K2CaMgAs2 in P-4m2 / r2SCAN / volume: 30 Å^3/atom
Pb3Zn2SeSTe3 in Cm / PBEsol / volume: 30 Å^3/atom
Ti$_2$WNi in Fm-3m / HSEsol+SOC / volume: 14 Å^3/atom
AuCu$_2$PSe$_4$ in I-42m / WC / volume: 21 Å^3/atom